With TASK, we obtain for an O vacancy near the interface of HfO2/SiO2 on Si(001) (model 2) (depth 1.1 Å into a-HfO2 from the second SiO2–HfO2 interface (interface 3), mixed 2 Hf + 1 Si coordination) (remark: one site in one model; includes a wider rearrangement of the stack; not converged with the cell's size; a lower structure may be missing; the same calculation in HSE06 missed its lab check) an effective correlation energy U (negative for negative-U behavior), charge state +1 of -2.75 eV.
With DFT-r2SCAN, we obtain for a N vacancy defect adjacent to a C-for-N substitution in theta-TaN (lowest-energy state along the hop path) (remark: a rival form or path lies close; not checked against measurements) an algebraically smallest eigenvalue of P_ij, the elastic dipole tensor (positive if the crystal expands) of 0.2 eV, an intermediate principal elastic dipole component (sign convention: positive = expansive) of 1.8 eV and a largest eigenvalue of the defect force-dipole tensor (positive when the defect expands the lattice) of 5.9 eV.
With r2SCAN+rVV10, we obtain for a surface O atom (bonded to Ru, and to W of the adsorbate; 1.0 Å above the adsorbate-free surface's top heavy atom) beside reacted WCl6 (split into Cl4W (on O and Ru) and 2 × Cl (on Ru)) on Ru(0001) with a quarter monolayer of atomic oxygen adsorbed at hcp hollows in a (2×2) arrangement (coverage = 0.99/nm2) (remark: other products may be lower) an O–Ru bond length of 2.12 angstrom and an O–W bond length to the adsorbate of 1.75 angstrom.
With RPBE on rescaled r2SCAN geometries, we obtain for one Cl atom captured by the C monovacancy in WC (P-6m2) (remark: not checked against measurements; the small cell strains the interstitial, raising its energy) a base-10 logarithm of the number of vacancies per host atom needed to bind half of the chlorine atoms at 100 °C of -98.4, a base-10 logarithm of the number of vacancies per host atom needed to bind half of the chlorine atoms at 400 °C of -54.3 and a base-10 logarithm of the number of vacancies per host atom needed to bind half of the chlorine atoms at 800 °C of -33.8.
With DFT-HSE06, we obtain for Li at an interstitial site adjacent to a Sn-for-Hf substitution in baddeleyite-type HfO2 (total magnetic moment 1 μB for q = 0 and 0 μB for q = -1, metastable configuration at q = 0) (remark: one charge is never the lowest (negative U); the host also self-traps holes; such values missed their lab check) an emission FWHM at 0 K for hole capture in charge state -1 of 0.57 eV.
Calculations on Cl diffusion along the Σ3 (110) twist grain boundary in bcc Mo with DFT-PBEsol (remark: the same calculation in r2SCAN missed its lab check) yield an energy of substitutional Cl relative to the lowest-energy Cl configuration there of 0.00 eV, an energy of the Cl–vacancy complex on Mo sites above the most stable Cl configuration there of 1.62 eV and a ΔE_int for Cl (interstitial or interstitialcy, relative to the most stable Cl state there) of 1.39 eV.
With HSE06 on r2SCAN+rVV10 geometries, we obtain for layered hexagonal ZnS doped with 4.17 cat% Mg, held flat (cell and ions relaxed to zero stress, single Zn46Mg2S48 SQS cell) (remark: this method missed its lab check) a calculated band gap (counting any defect levels) of 2.63 eV.
Calculations on the reaction Al-O + NH3 → Al-NH2 + H-O of one molecule with one Al-O bond in amorphous Al3O3N (at one 1.98 Å bond picked for a low transition state, with the attacked Al bonded to 4 O and 1 N, and the leaving O to 3 Al at angles of 89° and 138° to the bond) with transition-state theory on r2SCAN+rVV10 (remark: not checked against measurements; a learned potential made the glass; other bonds change too; includes the molecule's move from another atom, where it may react more easily; rough, as the saddle's unstable mode wasn't resolved; the attacked bond doesn't fully break; a higher saddle may lie on the way; no tunnelling or back reaction) yield a log10 of the pre-exponential factor in s⁻¹ at 25 °C, including the zero-point contribution of 14.0, a log10 of the pre-exponential factor in s⁻¹ at 400 °C, including the zero-point contribution of 13.3 and a log10 of the pre-exponential factor in s⁻¹ at 900 °C, including the zero-point contribution of 13.1.
With DFT-r2SCAN, we obtain for InN (P63mc) (wurtzite-type, sheared along [2-1-10] on (0001) with the remaining stresses relaxed to zero) an effective elastic constant of the slowest sound wave at shear strain γ = 24.5% of 9.1 GPa.
With DFT-HSE06, we obtain for a Li-for-Ga substitution adjacent to a Ge-for-Ga substitution in wurtzite GaN (charge +1, spin 1, about C1 symmetry, nucleus: N with 3 Ga at 1.94 to 1.95 Å and 1 Li at 2.33 Å, with the most spin) a ¹⁴N isotropic hyperfine coupling constant of 13.5 MHz, an axial part b of the ¹⁴N hyperfine interaction (A∥ = a_iso + 2b) of 17.7 MHz, an e²Qq/h (¹⁴N) of 4.34 MHz, a quadrupole asymmetry parameter of 0.03, a N↑ − N↓ in the atom's Voronoi cell of 0.769 electrons and an integrated s spin density inside the atomic PAW sphere of 0.020 electrons.
With rev-vdW-DF2, we obtain for a HfSe2-supported HfSSe layer (Se-Hf-S bottom to top) under the AbC AbC → AbC BcA sliding transition (registry given bottom first, anions in caps, strained to a shared lattice constant a) (remark: not checked against measurements; sensitive to the choice of valence shells) a binding energy between the layers in AbC AbC stacking of 20.10 meV/Å^2, a barrier to interlayer sliding from the AbC AbC stacking order of 34.40 meV per unit cell, a sliding energy barrier per unit area, starting from AbC AbC stacking of 2.897 meV/Å^2, an interlayer sliding barrier out of the AbC BcA stacking of 3.16 meV per unit cell and a peak interlayer shear stress (AbC AbC start) of 535 MPa.
Calculations on an O atom (neighbours Zn at 1.99 Å (which has 4 O), In at 2.03 Å (5 O), In at 2.09 Å (6 O), In at 2.23 Å (6 O)) in a-InZnO (In:Zn = 2:1) (quenched structure 6, no defects, broadening of 1 eV, energy axis shifted so the ZnO peak matches experiment) with r2SCAN with half a core hole (remark: such values missed their lab check; a learned potential made the glass) yield an O K-edge absorption threshold (taken at a cross-section of 0.25 Mb) of 531.88 eV, an O K-edge XAS centroid (528–548 eV) of 538.96 eV, a X-ray absorption peak energy E_p (O K edge, 1st of 3 peaks) of 533.9 eV, an O K-edge absorption peak energy (2nd of 3 peaks) of 536.4 eV and an oxygen K-edge NEXAFS peak position (3rd peak out of 3) of 539.5 eV.
With DFT-r2SCAN, we obtain for vacancy-mediated Bi diffusion in IrSi (Pnma) (at a Si lattice site with a paired Si vacancy, cell axes ordered b < a < c) a bismuth Bader net charge in the minimum-energy state of 0.68 e, a Bi magnetic moment in the lowest-energy configuration of 0 μB, a defect-induced volume change upon relaxation, lowest-energy state of 7.6 Å³, a d_min(Bi-Ir) in the lowest-energy configuration of 2.60 angstrom and a d_min(Bi-Si) in the lowest-energy configuration of 2.78 angstrom.
With harmonic transition-state theory on RPBE//rev-vdW-DF2, we obtain for the elementary step SiH3CH3* → SiH2CH3* + H* on NiSi(111) (Ni/Si termination) precovered with 1.9 ethylcyclopentadienyl (EtCp) per nm² (surface cell area 1.54 nm²) (remark: no saddle was found on the path; the reactant is unbound in this method, so this means little) a log10 k_f(200 °C) in s⁻¹ of 13.0, a log10 k_f(300 °C) in s⁻¹ of 13.1 and a log10 k_f(400 °C) in s⁻¹ of 13.1.
Calculations on a Ga atom (bonded to 4 O; 3.16 Å from the defect) at an O vacancy holding one H (charge +1; as H on metal; the missing O was bonded to 2 Ga and 1 Zn; nearest metals Ga at 1.5 Å, Ga at 2.1 Å, Zn at 2.3 Å, Ga at 3.3 Å and Ga at 3.4 Å) in a-GaZnO (Ga:Zn = 1:1) with HSE06 on r2SCAN geometries (remark: such values missed their lab check; a learned potential made the glass) yield a nuclear quadrupole coupling constant C_Q of ⁷¹Ga of 17.1 MHz.
Calculations on an O atom (neighbours In at 1.99 Å (which has 4 O), In at 2.15 Å (5 O), In at 2.21 Å (5 O); 1.94 Å from the defect) at an O vacancy (charge +2; the missing O was bonded to 3 In; nearest metals In at 1.9 Å, In at 2.0 Å, In at 2.2 Å, In at 3.7 Å and In at 3.9 Å) in a-InZnO (In:Zn = 5:1) (broadened by 1 eV, energy scale aligned to the experimental peak of ZnO) with r2SCAN with a full core hole (remark: such values missed their lab check; a learned potential made the glass) yield an O K-edge absorption threshold (taken at a cross-section of 0.25 Mb) of 530.59 eV, an O K-edge XAS centroid (528–548 eV) of 537.94 eV, a X-ray absorption peak energy E_p (O K edge, 1st of 3 peaks) of 532.3 eV, an O K-edge absorption peak energy (2nd of 3 peaks) of 535.9 eV and an oxygen K-edge NEXAFS peak position (3rd peak out of 3) of 540.3 eV.